Computed values

MgYHgTl [#216] was studied in SevenNet-0 (machine-learned potential), where its bulk modulus equals 51 GPa.
Within r2SCAN, an In-for-Ga substitution (In_Ga) (next to 2 Co and 3 Ga) in LaCoGa6 [#123] (1 in 24) is found to have a lattice constant a of 4.239 Å, a lattice constant c of 8.079 Å, a mean distance from the doped site to its 5 nearest neighbours of 2.643 Å and a change in volume per atom of 1.390 %.
Within BLYP, an O-for-N substitution (O_N) (site 1 of 2) in Al5N4As [#8] (1 in 12) is found to have a density of states within about 0.4 eV of the Fermi level of 0.065 states/eV per atom.
Cs3RbIr2Cl2Br10 [#25] was studied in PET-OMat-S (machine-learned potential), where its formation energy equals -1.18 eV/atom.
Within r2SCAN, a SrNbO3(100) slab [#140] (5.7 Å film) is found to have a density of states within about 0.2 eV of the Fermi level of 0.582 states/eV per atom.
A neutral Zr antisite on the Zn site (Zr_Zn) (site 1 of 4) in HfZr3Zn8 [#156] (36-atom cell, from the pure elements) was studied in HSE06 (remark: doubtful: it includes the strain energy of another functional's geometry), where its formation energy equals 0.73 eV.
An atomically thin sheet of Mo2Se3Te was studied in PBEsol (remark: doubtful), where its electron affinity equals 4.03 eV.
A neutral missing O atom (v_O) (2-fold site) in NaBiHf2O6 [#146] (40-atom cell) was studied in HSE06, where its computed widest gap near the Fermi level equals 2.105 eV and its computed gap between filled and empty levels equals 2.105 eV.
Within r2SCAN+SOC, a RuSn(110) slab [#221] (13.6 Å film) is found to have a work function of 4.64 eV.
The (110) surface of Ta3Mo2Fe [P4/mmm] (6.7 Å film) was studied in PBEsol, where its work function equals 4.76 eV.
Within PBEsol, In substituting for Sn (site 1 of 2) in SnGe4 [Cm] (1 in 6) is found to have a substitution energy of 0.35 eV.
A neutral missing Ge atom (v_Ge) (4-fold site) in Ca2PtGe2 [#12] (30-atom cell) was studied in PBEsol, where its density of states within about 0.4 eV of the Fermi level equals 0.448 states/eV per atom.